Simulation summary

amorphous hydrogenated silicon carbide (a-SiC:H) containing 42 at.% hydrogen (Si40C44H60 model), reaction Si-H + H2O → Si-OH + H2 of one molecule with one Si-H bond, for one representative 1.48 Å bond, attacked Si with Si–H 1.48 Å and Si–C 1.85, 1.87 and 1.89 Å, leaving H bonded to 1 Si
functional: r2SCAN+rVV10
remark: barely checked against measurements; the glass is a bond-switching model; probably about 0.2 eV too low, to judge by coupled cluster on molecules
ETS (vs. free gas + empty glass): 1.89 eV
transition-state energy above the molecule's lowest state beside the bond: 2.24 eV

hydroxylated monoclinic HfO2(-111), with 2.3 terminal OH and 2.3 bridging OH per nm², Br atom (bonded to Hf, and to Hf of the surface; one of 3 alike) of intact adsorbed HfBr4, coverage 0.76 per nm²
functional: HSE06 ΔSCF on r2SCAN+rVV10 geometries
remark: not checked against measurements; at best metastable, as a reacted form is lower; a bond of the surface opens
Br 3d5/2 BE shift (reference: Br attached to Hf in HfBr4 vapor): -2.25 eV

decomposition of surface-bound CH3 to surface-bound CH2 and hydrogen adatom on Ir(111)
functional: harmonic transition-state theory on optB88-vdW//rev-vdW-DF2
remark: the same calculation in rev-vdW-DF2 missed its lab check on barriers
log10 of the forward rate coefficient in s⁻¹ at 200 °C: 8.5
log10 of the forward rate coefficient in s⁻¹ at 300 °C: 9.1
log10 of the forward rate coefficient in s⁻¹ at 400 °C: 9.5
common logarithm of the rate constant of the back reaction in s⁻¹ per site, at 300 °C and unit coverages: 8.9

adsorbed NO on clean NiAl(110), molecularly adsorbed at 1.08 per nm²
functional: r2SCAN+rVV10
shortest adsorbate–surface N–Al distance: 1.93 Å
shortest adsorbate–surface N–Ni distance: 1.88 Å
shortest adsorbate–surface O–Al distance: 1.84 Å
largest-magnitude change in N-O bond length on adsorption (signed): 0.277 Å

wurtzite-type GaN with magnesium substituted on 12.5% and molybdenum on 4.17% of the cation sites, relaxed lattice parameters and positions (zero stress), one Ga40Mg6Mo2N48 SQS, no configurational averaging
functional: HSE06 hybrid DFT
remark: not checked against measurements
kt2 (electromechanical coupling): 2.2 %

the gas-phase dissociative electron attachment e⁻ + ZrO2 → ZrO + O⁻
functional: ωB97M-V//ωB97X-D3(BJ)
remark: not checked against measurements; a ground state's spin is unsure; spin-contaminated
thermodynamic threshold energy at 0 K: 4.92 eV

bixbyite In2O3 (Ia-3), interstitial F next to interstitial H, charge 0, atom: O with 1 H at 0.98 Å, 3 In at 2.13 to 2.25 Å, 1 F at 2.51 Å and 2 O at 2.64 to 2.65 Å, 1.0 Å from the defect
functional: HSE06 ΔSCF on r2SCAN geometries
remark: such values missed their lab check
O 1s XPS chemical shift relative to the defect-free host: 1.53 eV

LaCuGe2 (Cmcm), r2SCAN structure, axes c < a < b
functional: r2SCAN meta-GGA
ballistic conductance per unit area across the (111) plane: 0.306 ×10¹⁵ S/m²

tetragonal P4mm KNbO3(001) slab between two TiC(001) contacts held at the same potential, 16 cation planes thick, ending in NbO2 below and KO above, rock-salt TiC strained to fit the film, abrupt single-domain model, polarized toward the top interface
functional: r2SCAN+rVV10
remark: not checked against measurements; the electrode is strained by up to 8.1%
out-of-plane strain ε33 at the film's midplane (reference: bulk at the same in-plane lattice): -0.9 %

gaseous Cr(O)H(OiPr), name: hydrido(isopropoxo)oxochromium
functional: ωB97M-V//ωB97X-D3(BJ)
remark: not checked against measurements
IE_ad: 8.97 eV

α-AlF3 (R-3c)
functional: optB88-vdW//rev-vdW-DF2
remark: not checked against measurements
harmonic-phonon reaction enthalpy for formation from solid Al and F2 gas (298 K, 1 bar): -3.767 eV/atom

scandium trialuminide (Al3Sc) (Pm-3m, no. 221), Ge substituting for Sc at the (111) coherent twin boundary, twinned by reflection
functional: r2SCAN (VASP)
defect relaxation volume away from the fault, in the bulk-like region: 1.6 Å³

Ru on the Si site at the Σ11 (113)[1-10] symmetric tilt grain boundary in fluorite CoSi2, solute on the most highly compressed Si site, 0.94 nm² of boundary per solute atom
functional: r2SCAN meta-GGA
remark: not checked against measurements
energy of the segregated solute minus that of the solute on a substitutional site in bulk CoSi2: -0.24 eV

amorphous In-Ga-Zn oxide (In:Ga:Zn = 10:1:1), In atom (bonded to 6 O; 2.75 Å from the defect) at interstitial H (charge +1; as a hydroxyl; nearest metals In at 2.5 Å, In at 2.7 Å, Ga at 2.7 Å, In at 2.8 Å and In at 2.9 Å)
functional: LAK on r2SCAN geometries
remark: such values missed their lab check, which had only other elements; a learned potential made the glass; includes a lasting rearrangement of the glass
¹¹⁵In quadrupolar coupling constant C_Q: 185 MHz

Mg in place of Al at the 180° domain wall on (21-30) in wurtzite AlN, an IDB* with a kink every 2½ cells, whose step moves those kinks, at -2% biaxial strain across the polar axis, charge -1, one defect per 81 Å² of wall
functional: r2SCAN+rVV10
remark: not checked against measurements; a deeper place may be missing; uncorrected for its images' field, which can attract the wall
binding energy of the defect to the domain wall, positive for attraction: 0.050 eV

an N dangling bond (backed by two Ga and one Al) near the interface of Si3N4 on the polar faces of Al0.25Ga0.75N, 1.0 Å into the Al0.25Ga0.75N from interface 2, the N face, (000-1), of Al0.25Ga0.75N against Si3N4, total charge 0, reaction: N• + H2 → N-H + H
functional: r2SCAN+rVV10
remark: one path at one site in one model; the bonds that change differ from those named; the released atom ends up bonded, not free; an end point may not be fully relaxed; more than one step, with one saddle converged; the path dips below its end; not checked against measurements
barrier height for the reverse reaction: 0.59 eV

amorphous In-Ga mixed oxide with a molar In-to-Ga ratio of 1:2, Ga atom (bonded to 5 O; 2.49 Å from the defect) at interstitial H (charge +1; as a hydroxyl; nearest metals Ga at 2.5 Å, Ga at 2.6 Å, In at 2.7 Å, Ga at 2.7 Å and In at 2.9 Å)
functional: r2SCAN meta-GGA
remark: such values missed their lab check; a learned potential made the glass; includes a lasting rearrangement of the glass
⁷¹Ga QCC (C_Q): 18.6 MHz
ηQ: 0.54

the gas-phase ion-pair formation e⁻ + Zr(vinyl)(OMe)3 → Zr(vinyl)(OMe)2⁺ + OCH3⁻ + e⁻
functional: PBE0-D3(BJ)//ωB97X-D3(BJ)
remark: not checked against measurements
thermodynamic threshold energy at 0 K: 9.09 eV

amorphous mixed oxide of indium, gallium and zinc in the atomic proportions 1:4:1, O atom (bonded to 1 In and 2 Ga at 1.87 to 2.18 Å), melt-quench model no. 1, without defects
functional: r2SCAN with semicore states
remark: such values missed their lab check; a learned potential made the glass
electric quadrupole coupling constant C_Q of the O-17 nucleus: 5.91 MHz

zinc oxide (ZnO), N substitutional on O complexed with an In substitutional on Zn, charge 0, atom: Zn with 1 N at 1.93 Å and 3 O at 1.99 to 2.00 Å, 1.9 Å from the defect
functional: r2SCAN ΔSCF
remark: such values missed their lab check, which had only other elements
Zn 2p XPS chemical shift relative to the defect-free host: -0.43 eV
initial-state contribution to the Zn 2p core-level shift relative to the perfect crystal: -0.16 eV
final-state relaxation contribution to the Zn 2p BE shift from the perfect-lattice value: -0.27 eV

wz-AlN with a cation-site Sc concentration of 27.1%, (0001)-oriented film at 0% biaxial strain, single Al35Sc13N48 special quasirandom structure, monodomain
functional: DFT (PBEsol)
remark: not checked against measurements
d33,f (clamped film, out-of-plane): 10.88 pm/V

elementary step Al(CH3)2* + * → Al(CH3)* + CH3* on Ru(10-11)
functional: harmonic transition-state theory on rev-vdW-DF2
remark: this method missed its lab check on barriers
log10 of the forward rate coefficient in s⁻¹ at 200 °C: 12.4
log10 of the forward rate coefficient in s⁻¹ at 300 °C: 12.5
log10 of the forward rate coefficient in s⁻¹ at 400 °C: 12.5
common logarithm of the rate constant of the back reaction in s⁻¹ per site, at 300 °C and unit coverages: 4.5

hydroxylated α-Al2O3(0001), with 15.3 bridging OH per nm², band of the C-H stretch of CH bonded to two C (the higher in wavenumber of 2 such; one mode per cell) at the reacting site after the step O-H* + Hf(MeCp)2Me(OMe) → O-Hf(MeCp)2(OMe)* + CH4, 1.4 nm² cell
functional: DFT (PBEsol)
remark: such values missed their lab check in r2SCAN+rVV10; the product may have lower forms
harmonic frequency ω: 3125 cm-1

ZnInGaO4 (R3m), interstitial Au
functional: r2SCAN meta-GGA
remark: the guest may have taken a host atom's site
d_min(Au–O), q = +3: 1.98 Å

amorphous SiO2 with a methylated surface, used as a model of SiOCH, having 2.8 Si-CH3 and 1.4 OH per square nanometer, tris(tert-butoxy)(hydroxy)silane adsorbed, 1.45 nm² supercell
functional: transition-state theory on ωB97M-V//r2SCAN+rVV10
remark: not checked against measurements; one patch of a glass that a learned potential made; the slab may have a lower form
Arrhenius activation energy for molecular desorption (250 °C): 1.04 eV
log10 of the molecular desorption rate constant in s⁻¹ at 150 °C: 7.5
log10 of the molecular desorption rate constant in s⁻¹ at 250 °C: 9.9
log10 of the molecular desorption rate constant in s⁻¹ at 350 °C: 11.5
log10 of the molecular desorption rate constant in s⁻¹ at 450 °C: 12.6

O vacancy with added F near the interface of SiO2 on the polar faces of 4H-SiC, 0.9 Å inside the amorphous SiO2 layer from interface 1, which it forms with the Si face ((0001)) of 4H-SiC
functional: HISS
remark: one site in one model; the same calculation in HSE06 missed its lab check
+1/0 CTL referenced to the 4H-SiC VBM: 3.19 eV

hexagonal lanthanum oxide, B substitutional on O, at the 1a Wyckoff position with 6 La + 6 O neighbours, average distance 2.94 Å
functional: DD-RSH-CAM
remark: a further charge may be stable
maximum stable charge state: 5 e
lower limit of the stable charge states: -3 e

Ta(O)(OH)2(NHTa(O)(OH)2) → Ta(O)(OH)2(OP(O)(OH)2) step in water (H3PO4 consumed, Ta(O)(OH)2(NH2) produced), 1 mol dm⁻³ in pure water, undissociated forms, no explicit solvent
functional: r2SCAN-D4/SMD//B3LYP-D4
remark: checked against only a few measurements
Gibbs free energy change for the reaction at 25 °C: -51.1 kJ mol⁻¹

hydroxylated monoclinic ZrO2(-111), with 4.5 bridging OH per nm², tetrakis(dimethylamido)hafnium adsorbed on a full inhibitor layer of aniline (bound by aniline + OH* → C6H6N* + H2O; 2.3 per nm²), 1.33 nm² cell
functional: r2SCAN+rVV10
remark: not checked against measurements; it binds more strongly between the inhibitors
E_ads of the molecule (negative = bound): -0.99 eV

4H-SiC (P63mc) doped with indium to 1.0×10²¹ cm⁻³ (2.08% of the carbon sites), dopants: neutral and periodic, site: hexagonal, neighbors: 4 Si, lattice: undoped r2SCAN, site symmetry: 3m, SOC: off
functional: LAK on r2SCAN geometries
remark: not checked against measurements; another form is close in energy, and other methods may prefer it
calculated mean energy of the second-lowest minority-spin In p level in the gap (above the valence band edge): 1.88 eV
calculated bottom of the second-lowest minority-spin In p level in the gap (above the valence band edge): 1.78 eV
calculated top of the second-lowest minority-spin In p level in the gap (above the valence band edge): 1.95 eV
filling of the second-lowest minority-spin In p level in the gap: 50 %
share on In of the second-lowest minority-spin In p level in the gap: 32 %

elementary step NH2N* → NH2* + N* over the nitrogen-terminated (10-11) facet of ε-phase TaN
functional: optB88-vdW//rev-vdW-DF2
remark: not checked against measurements
reaction energy E_rxn, non-interacting separate adsorbates: -2.29 eV

gaseous AlF2(OCH3)
functional: r2SCAN+rVV10
dimerization energy per dimer, negative if bound: -3.26 eV